Calculated properties

| Compound | Space group | Functional | Remark | Energy per atom referenced to the I4/mmm atomic arrangement [meV per atom] |
|---|---|---|---|---|
| Co2NiSi6 | Cmmm | PET-OMat-S (machine-learned potential) | - | -2.680 |
| ordered Sc₀.₇₅Al₀.₂₅N | Cmmm | DFT (PBE) | doubtful: it includes the strain energy of another functional's geometry | -18.14 |